r²SCAN+rVV10//rev-vdW-DF2 predicts that Rh(C2H4) adsorbed on the Rh(211) surface (remark: the same calculation in rev-vdW-DF2 missed its lab check; the slab's lower magnetic state isn't used) has a formation energy relative to Rh(s), CH4(g) and H2(g) of 1.23 eV. optB88-vdW//rev-vdW-DF2 predicts that MoF on O/Mo(110) at an O precoverage of 6.2 atoms/nm² (1.12 nm² cell) (remark: the same calculation in rev-vdW-DF2 missed its lab check on clean surfaces) has a formation energy relative to Mo(s), HF(g) and H2(g) of 0.25 eV and an E_ads − E_ads(clean surface), positive if weaker of 0.75 eV. HSE06 hybrid DFT predicts that an interstitial O2 molecule in amorphous In-Ga-Zn oxide (In:Ga:Zn = 1:1:2) (at a site beside a void where it rests at charge 0 as a triplet O2 molecule, with O bonded to no metal, and O bonded to Zn at 2.36 Å, Zn at 2.44 Å, Fermi level at the conduction band minimum, against O2 gas) (remark: a learned potential made the glass; not checked against measurements, and a related check on crystals missed; without dispersion; one site in one model) has an E^f (q = 0) of 1.82 eV, an E^f (q = -1) of 1.18 eV and an E^f (q = -2) of 0.41 eV. RPBE//rev-vdW-DF2 predicts that Al(CH3)3I* on Al-terminated Al3Ti(110) (remark: the same calculation in rev-vdW-DF2 missed its lab check) has a formation energy w.r.t. Al(s) + CH4(g) + HI(g) + H2(g) of 0.92 eV. r²SCAN+rVV10//rev-vdW-DF2 gives SiH3SiH2SiH2 adsorbed on Si-terminated C54-TiSi2(111) precovered with 8.8 Si per nm² (1.36 nm² cell) (remark: the same calculation in rev-vdW-DF2 missed its lab check on clean surfaces) a formation energy ΔEf with respect to gaseous SiH4 and H2 of -0.77 eV and an E_ads − E_ads(clean surface), positive if weaker of 0.03 eV. optB88-vdW//rev-vdW-DF2 gives cyclo[C(CHCH3)CCHCHCH]* on Si-terminated NiSi2(111) (remark: the same calculation in rev-vdW-DF2 missed its lab check) a formation energy ΔEf with respect to gaseous CH4 and H2 of 6.85 eV. DD-PBE0 gives interstitial O in amorphous In-Zn oxide (In:Zn = 1:3) (at a site where it rests at charge 0 as a peroxide ion, with O bonded to Zn at 2.00 Å, Zn at 2.08 Å, Zn at 2.22 Å, and O bonded to Zn at 2.04 Å, In at 2.13 Å, Zn at 2.13 Å, Fermi level at the conduction band minimum, against ½O2) (remark: a learned potential made the glass; not checked against measurements, and a related check on crystals missed; one site in one model) an E^f (q = 0) of 1.00 eV and an E^f (q = -2) of -0.76 eV. r2SCAN meta-GGA gives F_i in a-In-Ga-Zn-O (In:Ga:Zn = 2:1:1) (at a site where it rests at charge -1 as a fluoride ion, with F bonded to In at 2.26 Å, In at 2.44 Å, In at 2.47 Å, Fermi level at the conduction band minimum, against ½F2) (remark: a learned potential made the glass; not checked against measurements; one site in one model) an E^f (q = -1) of -2.92 eV. HISS gives (N2)_i in a-InZnO (In:Zn = 1:5) (at a site beside a void where it rests at charge 0 as an N2 molecule, with N bonded to Zn at 2.48 Å, and N bonded to no metal, Fermi level at the conduction band minimum, against N2 gas) (remark: a learned potential made the glass; not checked against measurements; without dispersion; one site in one model) an E^f (q = 0) of 2.15 eV. optB88-vdW//rev-vdW-DF2 predicts that MoCl adsorbed on Si-terminated Mo3Si(110) (remark: the same calculation in rev-vdW-DF2 missed its lab check) has a formation energy relative to Mo(s), HCl(g) and H2(g) of -0.86 eV. HSE06 hybrid DFT gives interstitial F in amorphous In-Ga oxide (In:Ga = 1:2) (at a site where it rests at charge -1 as a fluoride ion, with F bonded to In at 2.11 Å, In at 2.13 Å, Fermi level at the conduction band minimum, against ½F2) (remark: a learned potential made the glass; not checked against measurements; one site in one model; includes a lasting rearrangement of the glass) an E^f (q = -1) of -3.12 eV. RPBE//rev-vdW-DF2 predicts that RuO(MeCp) adsorbed on Ru(0001) (remark: the same calculation in rev-vdW-DF2 missed its lab check) has a formation energy w.r.t. Ru(s) + CH4(g) + H2O(g) + H2(g) of 7.28 eV. r2SCAN meta-GGA gives fluorine substituting for oxygen in amorphous InGaZnO4 (at an O site originally bonded to Zn at 1.96 Å, In at 2.03 Å, In at 2.08 Å, Fermi level at the conduction band minimum, against ½F2 and ½O2) (remark: a learned potential made the glass; not checked against measurements; one site in one model) an E^f (q = +1) of -0.98 eV. r²SCAN+rVV10//rev-vdW-DF2 gives the cyclo-C(CHCH2)CHCHCHCH adsorption structure on Ni(111) (remark: the same calculation in rev-vdW-DF2 missed its lab check) a formation energy ΔEf with respect to gaseous CH4 and H2 of 6.57 eV. HSE06 hybrid DFT gives interstitial H in amorphous In-Ga-Zn oxide (In:Ga:Zn = 3:2:1) (mean over 8 sites with 2 In + 1 Ga around the hydroxyl's O, Fermi level at the conduction band minimum, against ½H2) (remark: a learned potential made the glass; not checked against measurements) an E^f (q = +1) of -0.79 eV. r²SCAN+rVV10//rev-vdW-DF2 gives the Si(CH3)2(OC(CH3)(CHC(CH3)(O)))/Ir(111) adsorption system (remark: the same calculation in rev-vdW-DF2 missed its lab check) a formation energy referenced to gas-phase CH4, H2O, SiH4 and H2 of 2.65 eV. rev-vdW-DF2 gives NH adsorbed on Mo/Si-terminated tetragonal MoSi2(110) (remark: this method missed its lab check) a formation energy ΔEf with respect to gaseous NH3 and H2 of -0.90 eV. rev-vdW-DF2 gives SiHN(C(CH3)(NCH3))(CH3) adsorbed on Si-terminated MnP-type RhSi(011) (axes b < a < c) (remark: this method missed its lab check) a formation energy referenced to gas-phase CH4, NH3, SiH4 and H2 of 1.62 eV. r²SCAN+rVV10//rev-vdW-DF2 gives NH2* on Al-terminated Al3Ta(110) (remark: the same calculation in rev-vdW-DF2 missed its lab check) a formation energy ΔEf with respect to gaseous NH3 and H2 of -1.26 eV. HISS gives a peroxide defect formed by hole self-trapping (charge state +2) in amorphous In-Ga-Zn-O (In:Ga:Zn = 5:1:3) (on atoms within a few Å of an O site at the top of the valence band, originally bonded to Zn at 1.89 Å, In at 2.07 Å, In at 2.24 Å, In at 2.24 Å, Fermi level at the conduction band minimum, against the perfect film) (remark: a learned potential made the glass; not checked against measurements, and a related check on crystals missed; one site in one model) an E^f (q = +2) of 3.32 eV. HSE06 hybrid DFT predicts that an O vacancy near the interface of Al2O3 on Al0.25Ga0.75N(0001) (3.0 Å into the amorphous Al2O3 from interface 1, the Ga face, (0001), of Al0.25Ga0.75N against Al2O3, at a site bonded to 4 Al, Fermi level at the VBM of Al0.25Ga0.75N, against O2 molecules) (remark: one site in one model; not checked against measurements) has a defect formation energy E_f for q = +1 of 3.27 eV and a defect formation energy E_f for q = 0 of 6.62 eV. r²SCAN+rVV10//rev-vdW-DF2 predicts that CNH2 adsorbed on Mo/N-terminated β-Mo2N(001) (remark: the same calculation in rev-vdW-DF2 missed its lab check) has an E_f [CH4(g)/NH3(g)/H2(g) reference] of 0.57 eV. HSE06 hybrid DFT predicts that chlorine substituting for oxygen in amorphous Ga2O3 (at an O site originally bonded to Ga at 1.86 Å, Ga at 1.86 Å, Ga at 1.91 Å, Fermi level at the conduction band minimum, against ½Cl2 and ½O2) (remark: a learned potential made the glass; not checked against measurements; one site in one model; the ion has left its site, so it's more like an interstitial near a neutral vacancy; includes a lasting rearrangement of the glass) has an E^f (q = -1) of 3.87 eV. HISS predicts that the H interstitial at the a-SiO2/a-InGaZnO4 interface, structural model 2 (4.0 Å into the amorphous SiO2 from interface 2, bonded to 1 O at charge +1, bonded to 1 Si at charge -1, Fermi level at the VBM of amorphous InGaZnO4, against H2 molecules) (remark: one site in one model; its depth differs with its charge; not checked against measurements) has a defect formation energy E_f for q = +1 of -3.86 eV. r2SCAN meta-GGA gives Ru monovacancy in a-Ru46W28N26 (mean over sites) (remark: not checked against measurements; a learned potential made the glass; only 2 sites gave a value; sites were chosen for an easy hop of the host's atom) a defect formation energy with the Ru chemical potential taken from bulk Ru of 0.96 eV. DD-PBE0 predicts that F occupying the oxygen site in amorphous 2:1:2 In-Ga-Zn oxide (at an O site originally bonded to Zn at 2.03 Å, Zn at 2.08 Å, In at 2.11 Å, In at 2.25 Å, Fermi level at the conduction band minimum, against ½F2 and ½O2) (remark: a learned potential made the glass; not checked against measurements; one site in one model; includes a lasting rearrangement of the glass) has an E^f (q = +1) of -1.04 eV. rev-vdW-DF2 gives star-C4 adsorbed on Ru/Si-terminated CsCl-type RuSi(110) (star-C4: three bare carbon atoms around a fourth) (remark: this method missed its lab check) a formation energy ΔEf with respect to gaseous CH4 and H2 of 8.52 eV. RPBE//rev-vdW-DF2 predicts that CH2C(O)CHC(CH2)O adsorbed on the (010) surface of ScSi with mixed Sc/Si termination (lattice parameters c < a < b) (remark: the same calculation in rev-vdW-DF2 missed its lab check) has an E_f [CH4(g)/H2O(g)/H2(g) reference] of 4.43 eV. optB88-vdW//rev-vdW-DF2 gives ScBr adsorbed on Al/Sc-terminated Al3Sc(111) precovered with 12.1 N per nm² (1.16 nm² cell) (remark: the same calculation in rev-vdW-DF2 missed its lab check on clean surfaces; the surface itself rearranges; the layer rearranges into a higher form than its reference, and a lower one may exist; the layer has a lower arrangement that the search missed; may include a further rebuilding of the surface) a formation energy relative to Sc(s), HBr(g) and H2(g) of -4.96 eV and an E_ads − E_ads(clean surface), positive if weaker of -2.52 eV. HISS predicts that Cl occupying the oxygen site in amorphous 4:2:3 In-Ga-Zn oxide (mean over sites, Fermi level at the conduction band minimum, against ½Cl2 and ½O2) (remark: a learned potential made the glass; not checked against measurements) has an E^f (q = +1) of 2.09 eV. RPBE//rev-vdW-DF2 gives CHCHCHCCH adsorbed on the Cu(111) surface (remark: the same calculation in rev-vdW-DF2 missed its lab check) a formation energy ΔEf with respect to gaseous CH4 and H2 of 8.98 eV. RPBE//rev-vdW-DF2 predicts that Pt(CH2CHCH2)(CH2CCH2) adsorbed on the Pt(111) surface (remark: the same calculation in rev-vdW-DF2 missed its lab check) has a formation energy relative to Pt(s), CH4(g) and H2(g) of 6.99 eV.